{"formula": "Al3B3N5P", "sg": "P3m1, #156", "xc": "SCAN", "remark": "doubtful: the cell's symmetry or starting geometry may have kept it from a lower structure", "calculated band gap [eV]": 1.31}
{"formula": "WNbS2Se2", "sg": "P3m1", "xc": "TPSS", "calculated band gap [eV]": 0.00}
{"formula": "La2PbSnO6", "sg": "R-3, #148", "xc": "SevenNet-l3i5 (machine-learned potential)", "shear modulus (Hill average) [GPa]": 37.91, "Young's modulus (Hill average) [GPa]": 99.58, "elastic constant C11 [GPa]": 173.8, "elastic constant C12 [GPa]": 91.50, "elastic constant C13 [GPa]": 44.92, "elastic constant C33 [GPa]": 120.7}
{"formula": "GaInAl2N4", "sg": "P2/m, #10", "xc": "PBEsol", "shear modulus (Hill average) [GPa]": 143.5, "Young's modulus (Hill average) [GPa]": 356.0, "Poisson's ratio (Hill average)": 0.240, "longitudinal speed of sound in a polycrystal [km/s]": 8.154, "transverse speed of sound in a polycrystal [km/s]": 4.769}